Simulation summary

Compound & Symmetry & System & Theory & Result \\
\hline
Ga3AlP4 & P-43m & Ga 2p core level, reference: gallium, in space group 64 & r²SCAN & core-level binding energy referenced to the VBM 1116.36 eV; ΔBE -0.04 eV; initial-state CLS -0.72 eV; core-hole screening contribution to the binding energy shift 0.68 eV \\
β-Zn2V2O7 & - & 2p core orbital of zinc, reference: zinc, in space group 194 & r²SCAN & core-level binding energy referenced to the VBM 1019.49 eV; ΔBE -2.31 eV; initial-state CLS -4.20 eV; core-hole screening contribution to the binding energy shift 1.88 eV \\
Zn2Mo3O8 & P63mc & Mo 3d5/2 core level & HSE06 & core-level binding energy referenced to the VBM 227.87 eV \\
2H-SrNiO3 & - & 2p3/2 core orbital of nickel & r²SCAN+U & core-level binding energy referenced to the VBM 857.73 eV \\
SrZrO3 (strontium zirconium oxide) & P4/mbm, no. 127 & 3d5/2 core orbital of zirconium & HSE06 & core-level binding energy referenced to the VBM 177.51 eV \\
Ga8BiAs7 (gallium bismuth arsenide) & F-43m, no. 216 & 3d5/2 core orbital of arsenic & HSE06 & core-level binding energy referenced to the VBM 40.35 eV \\
Sr2SnO4 (strontium tin oxide) & P4_2/ncm, no. 138 & 3d5/2 core orbital of strontium & HSE06 & core-level binding energy referenced to the VBM 129.52 eV \\
Zn2SnSiAs4 & I-4 & Sn 3d5/2 core level & HSE06 & core-level binding energy referenced to the VBM 482.66 eV \\
tetragonal SrWO4 & - & 1s core orbital of oxygen, reference: IrO2, in space group 136 & r²SCAN & core-level binding energy referenced to the VBM 528.05 eV; ΔBE -1.95 eV; initial-state CLS -3.63 eV; core-hole screening contribution to the binding energy shift 1.69 eV \\
CsFe2S3 & Cmcm & Cs 3d core level, reference: caesium, in space group 229 & r²SCAN & core-level binding energy referenced to the VBM 723.99 eV; ΔBE -2.61 eV; initial-state CLS -3.52 eV; core-hole screening contribution to the binding energy shift 0.91 eV \\
HfSnO4 & I-4m2 & Sn 3d core level, reference: white tin, in space group 141 & r²SCAN & core-level binding energy referenced to the VBM 484.13 eV; ΔBE -0.77 eV; initial-state CLS -2.63 eV; core-hole screening contribution to the binding energy shift 1.86 eV \\
high-temperature BaSiO3 & - & 3d core orbital of barium, reference: barium, in space group 229 & r²SCAN & core-level binding energy referenced to the VBM 778.15 eV; ΔBE -2.35 eV; initial-state CLS -4.73 eV; core-hole screening contribution to the binding energy shift 2.38 eV \\
cubic ZrO2 & - & 3d core orbital of zirconium, reference: zirconium, in space group 194 & r²SCAN & core-level binding energy referenced to the VBM 180.20 eV; ΔBE 1.40 eV; initial-state CLS -0.62 eV; core-hole screening contribution to the binding energy shift 2.02 eV \\
CdSiP2 chalcopyrite & - & 3d core orbital of cadmium, reference: cadmium, in space group 194 & r²SCAN & core-level binding energy referenced to the VBM 404.35 eV; ΔBE -0.85 eV; initial-state CLS -1.44 eV; core-hole screening contribution to the binding energy shift 0.60 eV \\
Cd8Te7Se & F-43m, no. 216 & 3d5/2 core orbital of tellurium & HSE06 & core-level binding energy referenced to the VBM 568.80 eV \\
rocksaline MgMoN2 & - & 1s core orbital of nitrogen & HSE06 & core-level binding energy referenced to the VBM 396.52 eV \\